{"compound": "AuCuGe2La2Zn4", "space_group": "Amm2, #38", "method": "r²SCAN", "volume per atom [Å^3/atom]": 19.5}
{"compound": "C4Hf3Nb", "space_group": "Pmmm, #47", "method": "GGA-PBEsol", "remark": "without LO-TO splitting", "highest optical phonon frequency at Γ [cm⁻¹]": 680}
{"compound": "NaTlS", "space_group": "P3m1", "method": "GGA-PBEsol", "formation enthalpy [eV/atom]": -0.65}
{"compound": "BiO4Y", "space_group": "I41/amd, #141", "method": "r²SCAN+D3(BJ)-ATM", "remark": "without LO-TO splitting", "highest optical phonon frequency at Γ [cm⁻¹]": 722}
{"compound": "BeHg2MgTe4", "space_group": "P-4m2, #115", "method": "HISS", "remark": "without LO-TO splitting", "highest optical phonon frequency at Γ [cm⁻¹]": 436}
{"compound": "ordered InP0.6As0.4", "space_group": "C2, #5", "method": "r²SCAN", "effective mass of electrons [m_e]": 0.05}
{"compound": "Ni4Sb4Ti2Zr", "space_group": "I-42m, #121", "system": "+4.5% shear strain between [100] and [001]", "method": "HSE", "min. optical phonon freq. at Γ (imag. as negative) [cm⁻¹]": 102.4}
{"compound": "half-Heusler BiCoHf", "method": "GGA-PBEsol", "volume per atom [Å^3/atom]": 19.1}
{"compound": "CoCuNiSn2", "space_group": "P3m1, #156", "system": "-1% biaxial strain in the (11-20) plane", "method": "HISS", "volume per atom [Å^3/atom]": 15.1}
{"compound": "Br2Cl4InK2Li", "space_group": "P1, #1", "method": "HSE", "calculated lowest direct band-gap energy E_dir [eV]": 4.534}
{"compound": "Al2BiLaO6", "space_group": "R3, #146", "method": "HSE", "unit-cell parameter a [Å]": 5.360, "lattice parameter c [Å]": 13.13, "density ρ [g/cm^3]": 7.592, "average distance from each atom to its closest neighbor [Å]": 1.992}
{"compound": "Ge3Si2Sn", "space_group": "I-4m2, #119", "system": "+2% uniaxial strain along [001]", "method": "PBEsol on HSE06 bands + SOC", "isotropically averaged electron mobility μe at room temperature [cm2/V·s]": 576.3, "electron mobility parallel to the applied stress at room temperature [cm2/V·s]": 739.1, "300 K hole mobility μp, avg. over crystal directions [cm2/V·s]": 5680, "hole mobility along the stress direction at room temperature [cm2/V·s]": 4979, "average μh normal to the stress axis at room temperature [cm2/V·s]": 6030}